Computed values

Rb₂Na₂HgP₂ [R3̄m] / DFT-PBEsol (remark: doubtful) / hole effective mass mh* harmonically averaged over directions: 1.380 m_0
LaNbS₄ [I4₁/a] / DFT-PBEsol / hole effective mass mh* harmonically averaged over directions: 1.003 m_0
Sc₂In₂AlN₅ [R3̄m] / revTPSS / hole effective mass mh* harmonically averaged over directions: 0.627 m_0
MnAl₂S₂Se₂ [P1] / DFT (r2SCAN) (remark: doubtful: two programs disagree under PBEsol) / hole effective mass mh* harmonically averaged over directions: 1.264 m_0
TiZr₂S₃Se₃ [P3m1] / r2SCAN+D3(BJ) / hole effective mass mh* harmonically averaged over directions: 0.227 m_0
K₂SeS [P6₃mc] / DFT-PBEsol / hole effective mass mh* harmonically averaged over directions: 0.913 m_0 / modulus of rigidity (Hill average): 9.83 GPa / E_Hill: 24.69 GPa / frequency of the highest optical mode at Γ in the computed cell: 356.0 cm⁻¹ / formation energy referenced to the P63/mmc phases of KS and KSe: 9.318 meV per atom / Poisson's ratio (Hill): 0.256
Mg3SSe2 [P3m1] / DFT (LDA) / hole effective mass mh* harmonically averaged over directions: 0.753 m_0
PbHg₂MgTe₃S [P1] / DFT-PBEsol / hole effective mass mh* harmonically averaged over directions: 0.883 m_0 / modulus of rigidity (Hill average): 8.50 GPa / E_Hill: 22.54 GPa / frequency of the highest optical mode at Γ in the computed cell: 345.7 cm⁻¹ / Poisson's ratio (Hill): 0.325 / polycrystalline longitudinal elastic wave velocity vl: 2.184 km s⁻¹
NbSbO₅ [P4/n] / DFT (LDA) / hole effective mass mh* harmonically averaged over directions: 3.200 m_0
Sc₂YN₃ [Immm] / DFT (r2SCAN) / hole effective mass mh* harmonically averaged over directions: 0.363 m_0 / modulus of rigidity (Hill average): 146.6 GPa / E_Hill: 351.2 GPa / Poisson's ratio (Hill): 0.198 / polycrystalline longitudinal elastic wave velocity vl: 8.944 km s⁻¹
YInN2 [I41/amd] / DFT (LDA) / hole effective mass mh* harmonically averaged over directions: 0.607 m_0
CsBiTe₂ [R3̄m] / TASK (remark: doubtful) / hole effective mass mh* harmonically averaged over directions: 0.725 m_0
CsLiSe [P4/nmm] / LDA (VWN) / hole effective mass mh* harmonically averaged over directions: 0.912 m_0
Cd4SSeTe2 [Amm2] / DFT-PBEsol / hole effective mass mh* harmonically averaged over directions: 0.134 m_0 / modulus of rigidity (Hill average): 14.76 GPa / E_Hill: 40.14 GPa / frequency of the highest optical mode at Γ in the computed cell: 244.1 cm⁻¹ / Poisson's ratio (Hill): 0.360 / polycrystalline longitudinal elastic wave velocity vl: 3.462 km s⁻¹
Fr2NaGaF6 [Fm-3m] / DFT-PBEsol (remark: doubtful) / hole effective mass mh* harmonically averaged over directions: 2.911 m_0
BaAgBiS3 [P21/m] / DFT-PBEsol (remark: doubtful) / hole effective mass mh* harmonically averaged over directions: 1.414 m_0
RbMgSbI₆ [P312] / r2SCAN+D3(BJ)-ATM (remark: doubtful) / hole effective mass mh* harmonically averaged over directions: 5.288 m_0
CaICl (calcium chloride iodide) [C2/m] / DFT (LDA) / hole effective mass mh* harmonically averaged over directions: 0.900 m_0 / modulus of rigidity (Hill average): 7.51 GPa / E_Hill: 19.88 GPa / frequency of the highest optical mode at Γ in the computed cell: 274.5 cm⁻¹ / Poisson's ratio (Hill): 0.324
Ba₅SSe₄ [Immm] / DFT (r2SCAN) / hole effective mass mh* harmonically averaged over directions: 0.554 m_0
CsNaMg₂AsP [Imm2] / SCAN+rVV10 / hole effective mass mh* harmonically averaged over directions: 0.676 m_0 / formation energy referenced to the P4mm phases of CsNaMg₂P₂ and CsNaMg₂As₂: 1.172 meV per atom
LiAlS₂ (lithium aluminum disulfide) [P3m1] / DFT-PBEsol / hole effective mass mh* harmonically averaged over directions: 0.821 m_0 / modulus of rigidity (Hill average): 17.51 GPa / E_Hill: 48.10 GPa / second-order elastic constant C11: 137.3 GPa / second-order elastic constant C12: 43.91 GPa
PbSr₃S₄ [P4/mmm] / DFT-PBEsol / hole effective mass mh* harmonically averaged over directions: 0.214 m_0 / modulus of rigidity (Hill average): 32.59 GPa / E_Hill: 81.64 GPa / second-order elastic constant C11: 98.33 GPa / second-order elastic constant C12: 48.75 GPa
Zn2HfSnO6 [R3] / DFT-PBEsol (remark: doubtful) / hole effective mass mh* harmonically averaged over directions: 2.110 m_0
YIn2AlN4 [Cmmm] / TASK (remark: doubtful) / hole effective mass mh* harmonically averaged over directions: 0.450 m_0
Cs₂AgRhCl₆ [Fm3̄m] / DFT (r2SCAN) / hole effective mass mh* harmonically averaged over directions: 3.200 m_0
GaAl₂As₂Sb [P3m1] / r2SCAN+rVV10 / hole effective mass mh* harmonically averaged over directions: 0.195 m_0
CsZnP [P63/mmc] / DFT (r2SCAN) / hole effective mass mh* harmonically averaged over directions: 0.221 m_0
LiLuNiSn [F4̄3m] / OFR2 / hole effective mass mh* harmonically averaged over directions: 0.277 m_0
MgZn₅S₅Se [P3m1] / MVS / hole effective mass mh* harmonically averaged over directions: 0.538 m_0
Mg₂ZnSn₃O₆ [Fmm2] / TASK (remark: doubtful) / hole effective mass mh* harmonically averaged over directions: 0.922 m_0
Mg₃HgS₄ [Cmmm] / WC (remark: doubtful: the gap is so narrow that the bands may be inverted) / hole effective mass mh* harmonically averaged over directions: 0.458 m_0
Pb₃CdSTe₃ [R3m] / DFT-PBEsol / hole effective mass mh* harmonically averaged over directions: 0.243 m_0 / modulus of rigidity (Hill average): 20.54 GPa / E_Hill: 54.35 GPa / second-order elastic constant C11: 78.42 GPa / second-order elastic constant C12: 36.83 GPa